DFT results

According to r2SCAN molecular dynamics, the recoil ejection of F from the surface of initially bare Cu(111), then modified (added F: 1.5 per nm²) (kick along the outward normal to the F atom, which has 3 F-Cu bonds to the surface and is outermost, 0.66 nm² cell at 0 K, one trajectory after a recoil of 4.365 eV) (remark: may be off, as the trajectory didn't conserve energy well; the fragment may still share charge with the slab where its flight was stopped) has an outward z-displacement of F at time 8.25 fs of 0.53 Å, an outward z-displacement of F at time 17.72 fs of 1.07 Å, an outward z-displacement of F at time 27.1 fs of 1.51 Å and an outward z-displacement of F at time 40.57 fs of 2.04 Å.